ferroelectric orthorhombic HfO2, nitrogen-on-oxygen substitution, O site with Hf coordination number 3 and average bond distance 2.10 Å, supercell moment 1 μB for charge +4, 0 μB for charge +3 by DFT (r2SCAN) (remark: it has rearranged away from the named sites; one charge is never the lowest (negative U); such values missed their lab check) → effective phonon energy (charge +4, along the +4/+3 configuration coordinate) 32 meV, relaxation energy (charge +3, from the geometry of charge +4) 1.32 eV, Huang Rhys factor (charge +3, from the geometry of charge +4) 35, effective phonon energy (charge +3, along the +4/+3 configuration coordinate) 32 meV, emission width at 0 K (electron capture at charge +4) 0.57 eV
zinc-blende CdTe (F-43m, #216), chromium-on-cadmium substitution, spin magnetic moments of 3 and 4 μB in charge states +1 and 0, respectively by DD-r²SCAN (remark: such values missed their lab check) → effective phonon energy (charge +1, along the +1/0 configuration coordinate) 8 meV, relaxation energy (charge 0, from the geometry of charge +1) 0.22 eV, Huang Rhys factor (charge 0, from the geometry of charge +1) 23, effective phonon energy (charge 0, along the +1/0 configuration coordinate) 9 meV, emission width at 0 K (electron capture at charge +1) 0.12 eV
quartz (SiO2) (P3221, #154), complex formed by an interstitial hydrogen atom and a nitrogen-on-oxygen substitution, spin magnetic moments of 1 and 0 μB in charge states +1 and 0, respectively by DFT (r2SCAN) (remark: such values missed their lab check) → effective phonon energy (charge +1, along the +1/0 configuration coordinate) 44 meV, relaxation energy (charge 0, from the geometry of charge +1) 1.27 eV, Huang Rhys factor (charge 0, from the geometry of charge +1) 20, effective phonon energy (charge 0, along the +1/0 configuration coordinate) 53 meV, emission width at 0 K (electron capture at charge +1) 0.71 eV
alpha-GaN, complex formed by a gallium monovacancy and a magnesium-on-gallium substitution, spin magnetic moments of 2 and 1 μB in charge states +2 and +1, respectively by DFT (r2SCAN) (remark: the same atoms are lower as another defect; one charge would lose its carrier to a band; such values missed their lab check) → effective phonon energy (charge +2, along the +2/+1 configuration coordinate) 32 meV, relaxation energy (charge +1, from the geometry of charge +2) 0.45 eV, Huang Rhys factor (charge +1, from the geometry of charge +2) 12, effective phonon energy (charge +1, along the +2/+1 configuration coordinate) 30 meV, emission width at 0 K (electron capture at charge +2) 0.33 eV
α-Al2O3, indium-on-aluminum substitution, spin magnetic moments of 1 and 0 μB in charge states +1 and 0, respectively by HISS (remark: such values missed their lab check) → effective phonon energy (charge +1, along the +1/0 configuration coordinate) 52 meV, relaxation energy (charge 0, from the geometry of charge +1) 1.61 eV, Huang Rhys factor (charge 0, from the geometry of charge +1) 24, effective phonon energy (charge 0, along the +1/0 configuration coordinate) 59 meV, emission width at 0 K (electron capture at charge +1) 0.80 eV
rutile GeO2 (P42/mnm, #136), copper-on-germanium substitution, spin magnetic moments of 4 and 3 μB in charge states +1 and 0, respectively by DD-r²SCAN (remark: such values missed their lab check) → effective phonon energy (charge +1, along the +1/0 configuration coordinate) 37 meV, relaxation energy (charge 0, from the geometry of charge +1) 1.25 eV, Huang Rhys factor (charge 0, from the geometry of charge +1) 26, effective phonon energy (charge 0, along the +1/0 configuration coordinate) 41 meV, emission width at 0 K (electron capture at charge +1) 0.58 eV
ZnGaInO4 (P2/m, #10), complex formed by a zinc monovacancy and an aluminum-on-zinc substitution, ordered cations, spin moment of 1 μB in the 0 charge state and 0 μB in the -1 charge state by DFT (r2SCAN) (remark: one charge is never the lowest (negative U); such values missed their lab check) → effective phonon energy (charge 0, along the 0/-1 configuration coordinate) 22 meV, relaxation energy (charge -1, from the geometry of charge 0) 0.42 eV, Huang Rhys factor (charge -1, from the geometry of charge 0) 8.5, effective phonon energy (charge -1, along the 0/-1 configuration coordinate) 32 meV, emission width at 0 K (electron capture at charge 0) 0.38 eV
ZB GaAs, fluorine-on-arsenic substitution, spin magnetic moments of 1 and 0 μB in charge states +1 and 0, respectively by DFT (r2SCAN) (remark: one charge is never the lowest (negative U); it has rearranged away from the named sites; one vibration describes it poorly; such values missed their lab check) → effective phonon energy (charge +1, along the +1/0 configuration coordinate) 9 meV, Huang Rhys factor (charge 0, from the geometry of charge +1) 53, effective phonon energy (charge 0, along the +1/0 configuration coordinate) 14 meV
ordered Hf0.5Zr0.5O2 (Pc, #7), complex formed by an oxygen monovacancy and a gallium-on-hafnium substitution, 2Hf+1Zr-coordinated O site (mean 2.11 Å), net spin polarization 1 μB in the +2 charge state and 0 μB in the +1 charge state by DFT (r2SCAN) (remark: one charge would lose its carrier to a band; such values missed their lab check) → effective phonon energy (charge +2, along the +2/+1 configuration coordinate) 24 meV, relaxation energy (charge +1, from the geometry of charge +2) 1.17 eV, Huang Rhys factor (charge +1, from the geometry of charge +2) 32, effective phonon energy (charge +1, along the +2/+1 configuration coordinate) 31 meV, emission width at 0 K (electron capture at charge +2) 0.54 eV
diamond-cubic Ge (Fd-3m, #227), complex formed by substitutional sulfur and substitutional aluminum, spin magnetic moments of 1 and 0 μB in charge states 0 and -1, respectively by DD-r²SCAN (remark: it has rearranged away from the named sites; one vibration describes it poorly; such values missed their lab check) → effective phonon energy (charge 0, along the 0/-1 configuration coordinate) 12 meV, Huang Rhys factor (charge -1, from the geometry of charge 0) 15, effective phonon energy (charge -1, along the 0/-1 configuration coordinate) 13 meV
monoclinic Ga2O3, complex formed by an oxygen monovacancy and a carbon-on-oxygen substitution, at O sites with 4 Ga neighbors (average 2.01 Å) and 3 Ga neighbors (average 1.87 Å), spin moment 1 μB in the +3 charge state and 0 μB in the +2 charge state by DFT (r2SCAN) (remark: one charge is never the lowest (negative U); the pair isn't bound at some charges; such values missed their lab check) → effective phonon energy (charge +3, along the +3/+2 configuration coordinate) 33 meV, relaxation energy (charge +2, from the geometry of charge +3) 1.18 eV, Huang Rhys factor (charge +2, from the geometry of charge +3) 28, effective phonon energy (charge +2, along the +3/+2 configuration coordinate) 37 meV, emission width at 0 K (electron capture at charge +3) 0.55 eV
diamond cubic Si, complex formed by substitutional gallium and substitutional boron, spin magnetic moments of 0 and 1 μB in charge states 0 and -1, respectively by hybrid DFT (HSE06) (remark: the spin is unsure; such values missed their lab check) → effective phonon energy (charge 0, along the 0/-1 configuration coordinate) 13 meV, relaxation energy (charge -1, from the geometry of charge 0) 0.41 eV, Huang Rhys factor (charge -1, from the geometry of charge 0) 21, effective phonon energy (charge -1, along the 0/-1 configuration coordinate) 19 meV, emission width at 0 K (electron capture at charge 0) 0.16 eV
baddeleyite (ZrO2), gallium-on-zirconium substitution, N↑ − N↓ equivalent to 2 μB at q = +1 and 1 μB at q = 0, higher-lying local minimum at q = +1 by HISS (remark: the same atoms are lower as another defect; such values missed their lab check) → effective phonon energy (charge +1, along the +1/0 configuration coordinate) 34 meV, relaxation energy (charge 0, from the geometry of charge +1) 1.44 eV, Huang Rhys factor (charge 0, from the geometry of charge +1) 35, effective phonon energy (charge 0, along the +1/0 configuration coordinate) 37 meV, emission width at 0 K (electron capture at charge +1) 0.59 eV